Calculated properties

[r2SCAN+rVV10] Ni4HgSb12 (Im-3, No. 204): magnetic moment = 0.00 μB/atom
[HSE] AgAsS (Pnma, No. 62): magnetic moment = 0.00 μB/atom